RuO4 adsorbed on a full inhibitor layer of HCOOH (bound by HCOOH + OH* → CHO2* + H2O; 1.4 per nm²) on methylated amorphous SiO<sub>2</sub> as a model for SiOCH, with 2.8 Si–CH<sub>3</sub> nm⁻² and 1.4 OH nm⁻² (1.45 nm² surface unit cell) was studied in r2SCAN+rVV10 (remark: one patch of a glass that a learned potential made; the slab may have a lower form), where its nearest-neighbor distance from the molecule's O to inhibitor C equals 2.83 angstrom, its precursor Ru height above the top non-hydrogen atom of the undisturbed layer equals -1.9 angstrom and its sum of the Bader net atomic charges over the adsorbed molecule equals -0.04 e.
the gas-phase EI fragmentation HfS<sub>2</sub> + e⁻ → [HfS]⁺ + S + 2e⁻ was studied in ωB97M-V//ωB97X-D3(BJ) (remark: not checked against measurements), where its 0 K thermochemical threshold energy equals 12.17 eV.
Substitutional Hf (Hf<sub>C</sub>) in diamond (C) was studied in DFT-HSE06, where its PL FWHM (300 K, electron capture, initial charge +1) equals 0.44 eV.
A Zn atom (bonded to 4 O; to 5 O without the defect; 3.01 Å from the defect) at interstitial H (charge -1; as a hydroxyl; nearest metals Zn at 2.5 Å, Zn at 2.6 Å, In at 2.7 Å, In at 2.9 Å and Zn at 2.9 Å) in amorphous In-Ga-Zn oxide (In:Ga:Zn = 2:1:3) was studied in LAK on r2SCAN geometries (remark: such values missed their lab check; a learned potential made the glass; it may ionize in a larger cell; metals trap two of the electrons, and in HSE06 such forms are almost never as stable as charge +1), where its C_Q(⁶⁷Zn) equals -25.1 MHz.
Within LAK on r2SCAN geometries, a Zn atom (bonded to 4 O at 1.87 to 2.19 Å) in non-crystalline In–Ga–Zn oxide with [In]:[Ga]:[Zn] = 4:1:1 (non-defective cell, melt-quench realization 1) (remark: such values missed their lab check; a learned potential made the glass) is found to have a C_Q(⁶⁷Zn) of 29.8 MHz.
the gas-phase reaction NCCHO → HCO + CN was studied in a collision-limit estimate on CCSD(T)//PBE0-D3(BJ) with Lindemann falloff (remark: not checked against measurements; a large T1 diagnostic), where its lg(k<sub>upper</sub> / s⁻¹) at 300 °C, 100 Pa of N<sub>2</sub> equals -24.4.
Within r2SCAN-D4//ωB97X-D3(BJ), gaseous FeH2(CO) (name: carbonyldihydridoiron) (remark: not checked against measurements; a ground state's spin is unsure; not a one-electron transition, so may not be a spectrum's first strong band) is found to have an EA (vertical) of 1.44 eV.
A surface Mo atom (bonded to H and 10 Mo, and to C of the adsorbate; 0.1 Å above the adsorbate-free surface's top heavy atom; one of 2 alike) beside the adsorbed product of the step Me* → CH2* + H* (earlier: Me is adsorbed alone) on clean Mo(110) (0.89 nm⁻² coverage) was studied in PBEsol ΔSCF on r2SCAN+rVV10 geometries (remark: the product may have lower forms), where its Mo 3d5/2 binding energy (referenced to the Fermi level, calibrated to one measured line) equals 227.82 eV and its binding energy offset of the molybdenum 3d5/2 photoemission peak from the substrate's own peak equals -0.08 eV.
Within DFT-PBEsol, polar orthorhombic (Pca2_1) HfO<sub>2</sub>, Gd on 6.25% of cation sites, Sc on 6.25% of cation sites, compensating O vacancies on 3.12% of O sites (zero stress, one Hf<sub>28</sub>Gd<sub>2</sub>Sc<sub>2</sub>O<sub>62</sub> SQS supercell, coherent switching path through the t-phase) (remark: the same calculation in r2SCAN+rVV10 missed its lab check; real films switch at far lower fields) is found to have an intrinsic switching field from the maximum slope of the energy path, forward of 10.1 MV/cm and an intrinsic coercive field from the maximum slope of the switching path, backward of 7.1 MV/cm.
Within RPBE//rev-vdW-DF2, the elementary step HF* → F* + H* on the Si-terminated (011) facet of IrSi (indexed in the cell with b < a < c) (remark: not checked against measurements) is found to have an energy change of the surface reaction, each species adsorbed on its own of -1.52 eV.
Within DFT-r2SCAN, an O atom (bonded to 1 In, 2 Ga and 1 Zn; 3.10 Å from the defect) at an O vacancy holding one H (charge +1; as H on metal; the missing O was bonded to 1 In, 2 Ga and 1 Zn; nearest metals Ga at 1.8 Å, In at 2.0 Å, Ga at 2.5 Å, Zn at 2.6 Å and Ga at 3.7 Å) in non-crystalline In–Ga–Zn oxide with [In]:[Ga]:[Zn] = 1:2:1 (remark: not checked against measurements; a learned potential made the glass; without the cell's charged background, about 0.2 eV higher per unit of positive charge; with the core hole its sign may differ) is found to have an O 1s BE shift (initial state only) vs. mean O BE of the defect-free film of 0.28 eV and a defect-induced initial-state shift in the O 1s binding energy of the same atom of 0.06 eV.
The band of the Si-H stretch of SiH bonded to three Si (3 modes per cell) at the reacting site before the step SiHCl3(g) → SiCl3* + H* (at two bonded surface atoms (bare Si and bare Si)) on otherwise H-terminated Si(110) (1.3 nm² supercell) was studied in rev-vdW-DF2 (remark: not checked against measurements), where its infrared intensity per cell for polarization perpendicular to the surface equals 30 km/mol.
Within rev-vdW-DF2//r2SCAN+rVV10, the reaction In(CH3)3(g) → In(CH3)2* + CH3* (dissociative adsorption; In(CH3)2 goes to the As atom and CH3 to the Al atom) at two bonded surface atoms (bare Al and bare As) on clean AlAs(110) surface (surface cell area 1.36 nm²) (remark: not checked against measurements) is found to have a reaction energy with the separated reactants as the zero of energy, to the product of -1.83 eV.
A vacancy–P defect pair (V<sub>Si</sub>–P<sub>Ge</sub>) in zinc-blende SiGe (an ordered alloy, charge 0, spin 1/2, about Cs symmetry, nucleus: P with 3 Si at 2.30 Å, part of the defect, 3.86 Å from the atom with the most spin) was studied in DFT-HSE06, where its spin density integrated over the atom's Voronoi cell equals 0.010 electrons, its atomic s spin population ρ<sub>s</sub> (PAW sphere) equals 0.001 electrons, its local p-channel spin population (PAW-sphere projection) equals 0.002 electrons and its integrated d spin density inside the atomic PAW sphere equals 0.001 electrons.
In- and Nb-codoped o-ZrO<sub>2</sub> (Pca2₁), In at 12.5% and Nb at 12.5% of the cation sublattice (zero stress, one Zr<sub>24</sub>In<sub>4</sub>Nb<sub>4</sub>O<sub>64</sub> SQS supercell, coherent switching path through the t-phase) was studied in DFT (LDA) (remark: the same calculation in r2SCAN+rVV10 missed its lab check; real films switch at far lower fields), where its intrinsic switching field from the maximum slope of the energy path, forward equals 8.5 MV/cm and its intrinsic coercive field from the maximum slope of the switching path, backward equals 9.9 MV/cm.
The reaction Zr-O + H2 → Zr-H + H-O of one molecule with one Zr-O bond in vitreous ZrO<sub>2</sub> (for one representative 2.02 Å Zr–O bond, attacked Zr coordinated by 7 O, leaving O by 3 Zr, at 107° and 145° to the breaking bond) was studied in transition-state theory on r2SCAN+rVV10 (remark: not checked against measurements; a learned potential made the glass; other bonds change too; includes the molecule's move from another atom, where it may react more easily; the attacked bond doesn't fully break; no tunnelling or back reaction), where its pre-exponential factor including the ZPE term at 25 °C (log10 of the value in s⁻¹) equals 12.7, its pre-exponential factor including the ZPE term at 400 °C (log10 of the value in s⁻¹) equals 12.7 and its pre-exponential factor including the ZPE term at 900 °C (log10 of the value in s⁻¹) equals 12.7.
Within DFT-HSE06, a H–P defect pair (H<sub>i</sub>–P<sub>Si</sub>) in sinoite (Si<sub>2</sub>N<sub>2</sub>O) (charge -1, spin 1/2, about C1 symmetry, nucleus: N with 2 Si at 1.64 to 1.65 Å, 2.76 Å from the atom with the most spin) (remark: this charge is never the stable one) is found to have a local p-channel spin population (PAW-sphere projection) of 0.037 electrons.
Within r2SCAN+rVV10//rev-vdW-DF2, SiF<sub>2</sub>I<sub>2</sub> on the Si-terminated (021) facet of TiSi<sub>2</sub> in the C49 structure (axis convention a < c < b) (remark: the same calculation in rev-vdW-DF2 missed its lab check on binding energies) is found to have a Gibbs adsorption energy within the harmonic approximation at 200 °C and 10 Pa of 0.86 eV, a Gibbs adsorption energy within the harmonic approximation at 300 °C and 10 Pa of 1.12 eV and a Gibbs adsorption energy within the harmonic approximation at 400 °C and 10 Pa of 1.38 eV.
Within ωB97M-V//ωB97X-D3(BJ), the gas-phase ion-pair formation e⁻ + Ta(CF3)F4 → Ta(CF3)F3⁺ (rearranged) + F⁻ + e⁻ (remark: not checked against measurements) is found to have a 0 K thermochemical threshold energy of 9.30 eV.
Within transition-state theory on ωB97M-V//r2SCAN+rVV10, the reaction N-H* + HfCp(OMe)3 → N-Hf(OMe)3* + CpH (HfCp(OMe)3 = (cyclopentadienyl)trimethoxohafnium) on NH<sub>2</sub>/NH<sub>3</sub>-terminated AlN(0001), with NH<sub>2</sub> on 3/4 and NH<sub>3</sub> on 1/4 of the topmost Al atoms (surface cell area 1.00 nm², p = 10 Pa) (remark: r2SCAN+rVV10 missed its lab check on sticking probabilities; a lower path may exist; the polar slab has an unscreened field; with estimated vibrations) is found to have a decadic logarithm of the rate coefficient in s⁻¹ for reaction out of the adsorbed state at 250 °C of -7.8.
Within rev-vdW-DF2//PBE0-D3(BJ), the gas-phase reaction AlH2Cl → AlCl + H2 (remark: the same calculation in ωB97M-V missed its lab check on main-group barriers) is found to have a ΔH‡ at 298 K for one step of 283.4 kJ mol⁻¹.
Within ωB97X-D3(BJ), gaseous GeMeF3⁻ (doublet, anion of: trifluoro(methyl)germane) is found to have a lowest integrated spin density on a single F atom (Hirshfeld partitioning) of 0.03 and a highest F Hirshfeld spin population of 0.12.
Within RPBE ΔSCF on r2SCAN+rVV10 geometries, an O atom (bonded to H and O) of intact adsorbed H2O2 on bare (010) surface of NiSi (space group Pnma, b < a and b < c) (0.89 nm⁻² coverage) (remark: not checked against measurements; the thin slab distorts; the surface is metastable, as it has a lower form; at best metastable, as a reacted form is lower) is found to have an O 1s binding energy shift vs. O bound to H and O in gaseous H<sub>2</sub>O<sub>2</sub>, after adding the work function of the adsorbate-free surface of -4.66 eV.
the reaction CCHCH2CCCH2CH2CO* → CCHCHCCCH2CH2CO* + H* on Ir(211) was studied in harmonic transition-state theory on r2SCAN+rVV10//rev-vdW-DF2 (remark: the same calculation in rev-vdW-DF2 missed its lab check on barriers), where its log10 k<sub>fwd</sub> (s⁻¹) at 200 °C equals 7.4, its log10 k<sub>fwd</sub> (s⁻¹) at 300 °C equals 8.4, its log10 k<sub>fwd</sub> (s⁻¹) at 400 °C equals 9.1 and its log10 k<sub>b</sub> (s⁻¹ per site, unit coverages) at 300 °C equals 1.6.
scission of AlBr<sub>2</sub>I* into AlBr<sub>2</sub>* and I* on γ-TiAl(110) terminated by Al was studied in r2SCAN+rVV10//rev-vdW-DF2 (remark: the same calculation in rev-vdW-DF2 missed its lab check; the saddle is mainly another motion than the bond's breaking; the slab's lower magnetic state isn't used), where its activation barrier relative to the adsorbed reactant equals 0.08 eV and its E<sub>a</sub>,app (from the gas-phase reactant) equals -2.23 eV.
The reaction Ru(tmm)(CO)3 → Ru(tmm)(CO)2* + CO* (Ru(tmm)(CO)3 = tricarbonyl(trimethylenemethane)ruthenium) at a full inhibitor layer of hexanethiol (bound by HexSH → C6H13S* + ½ H2; 5.6 per nm²) on clean (100)-oriented TiN surface (1.78 nm² surface unit cell) was studied in rev-vdW-DF2//r2SCAN+rVV10 (remark: not checked against measurements; from a constrained structure, not a true saddle; its electronic state is in doubt; other bonds change too), where its activation barrier from the adsorbed state equals 7.35 eV.
Within r2SCAN with half a core hole, an O atom (neighbours In at 2.13 Å (which has 5 O), In at 2.16 Å (5 O), Ga at 2.20 Å (5 O), In at 2.33 Å (5 O); 2.44 Å from the defect) at an O vacancy (charge +2; the missing O was bonded to 4 In; nearest metals In at 2.1 Å, In at 2.5 Å, In at 2.6 Å, In at 2.7 Å and Zn at 3.6 Å) in non-crystalline In–Ga–Zn oxide with [In]:[Ga]:[Zn] = 2:1:1 (remark: such values missed their lab check; a learned potential made the glass) is found to have an O K-edge absorption onset shift relative to the same atom without the defect of -0.38 eV and a shift in the center of gravity of the O K-edge absorption relative to the same atom without the defect of -0.40 eV.
Within ωB97M-V/C-PCM//B3LYP-D4, the aqueous cleavage of the Hf-N bond of Hf(OH)3-NH2 (a cluster model of the oxidised surface of a nitride of Hf) by water (3 further explicit waters, in pure water, hydrolysis) (remark: this method missed its lab check; the change with temperature is unreliable; the metal has fewer neighbors than in many solids, so may react far more easily than its film; the metal may hold too few waters; ωB97M-V's barriers on metals are below measured ones) is found to have a log10 of the pseudo-first-order Eyring rate constant per bond in s⁻¹ at 80 °C in pure water of 3.6 and a log10 of the pseudo-first-order Eyring rate constant per bond in s⁻¹ at 160 °C in pure water of 5.2.
tetragonal (P42/nmc) Hf0.5Zr0.5O2 with Gd on 12.5% of the cation sites and compensating vacancies on 3.12% of the O sites (clamped to the polar phase's (001) plane at +2% biaxial strain, in its own lowest orientation, one quasi-random Hf14Zr14Gd4O62 cell) was studied in r2SCAN+rVV10 (remark: the tetragonal cell is distorted, and is tetragonal only on average), where its crystallographic density equals 7.941 g/cm3 and its effective phonon frequency of the polar modes equals 248 cm⁻¹.
SiGe (F-43m) with Bi replacing 1.56% of the Si atoms (3.7×10²⁰ cm⁻³) (ordered-alloy model without spin-orbit coupling, periodic arrangement of neutral dopant atoms, undoped bulk r2SCAN cell dimensions) was studied in TASK on r2SCAN geometries (remark: the same calculation in HSE06 missed its lab check), where its Fermi level with the valence band maximum set to zero equals 1.177 eV.
Within PBEsol (partly with r2SCAN force constants) + T-matrix and Boltzmann transport, the In vacancy in bixbyite In<sub>2</sub>O<sub>3</sub> [Ia-3, No. 206] (S<sub>6</sub> site of the In sublattice, net charge -3, ignoring scattering by free electrons and holes) (remark: the same calculation in r2SCAN missed its lab check on dopants that give free carriers; the defect's scattering is probably a little low; rough, as it's largely extrapolated to long waves; a lower structure may have been missed; this charge state may not be the stable one) is found to have a lattice thermal conductivity at 300 K for a defect concentration of 1 × 10²¹ cm⁻³ of 4.05 W/m·K.
Within transition-state theory on r2SCAN+rVV10, tetrakis(dimethylamido)hafnium adsorbed on a full inhibitor layer of acetylacetone (enol) (bound by Hacac + OH* → C5H7O2* + H2O; 3.3 per nm²) on OH-terminated amorphous HfO<sub>2</sub> (6.7 OH nm⁻²) (1.19 nm² surface unit cell) (remark: not checked against measurements; one patch of a glass that a learned potential made; with estimated vibrations) is found to have a log10 of the first-order rate constant for molecular desorption in s⁻¹ at 150 °C of 11.6.